{"formula": "bare tetragonal SrTiO3(001), SrO-ended", "case": "etch step PF3(g) → F (on 3 Sr and 1 Ti) + PF2 (on 1 O and 2 Sr) (PF3 breaking its P-F bond), 1.21 nm² cell", "xc": "RPBE//r2SCAN+rVV10", "remark": "not checked against measurements; the path starts from an adduct; the saddle covers only a later part of the step; the saddle covers only part of the step; the saddle may be that of another motion", "Ea,rev [eV]": 0.18}
{"formula": "isolated neutral Kr–Hg diatomic system", "case": "lowest electronic state found, head-on collision, by centre-of-mass energy", "xc": "scalar-relativistic Hartree-Fock", "remark": "not checked against measurements", "internuclear separation at closest approach for E = 1 eV [angstrom]": 2.728, "internuclear separation at closest approach for E = 3 eV [angstrom]": 2.303, "internuclear separation at closest approach for E = 10 eV [angstrom]": 1.879, "internuclear separation at closest approach for E = 30 eV [angstrom]": 1.544, "internuclear separation at closest approach for E = 100 eV [angstrom]": 1.221, "internuclear separation at closest approach for E = 300 eV [angstrom]": 0.964}
{"formula": "hydroxylated rutile SnO₂(110) with terminal OH at 4.7 nm⁻² and bridging OH at 4.7 nm⁻²", "case": "reaction O-H* + ZnCl2 → O-ZnCl* + HCl (first ligand exchange), 1.29 nm² cell", "xc": "r2SCAN+rVV10", "remark": "sensitive to the slab's thickness", "Zn-O internuclear distance across the new bond in the optimized product structure [angstrom]": 1.91}
{"formula": "the aqueous cleavage of the Si-C bond of Si(OH)3-CH3 (a cluster model of a low-k organosilicate) by water (helped by ethylenediamine)", "case": "3 further explicit waters, etchant at 1 mol/L, associative path", "xc": "ωB97M-V/SMD//B3LYP-D4", "remark": "this method missed its lab check; the change with temperature is unreliable", "free energy of activation ΔG_act (80 °C, max. rise from reactants or any prior minimum) [kJ/mol]": 164.7, "base-10 logarithm of the per-bond Eyring rate in s⁻¹ at 80 °C and an etchant concentration of 1 mol L⁻¹": -11.5}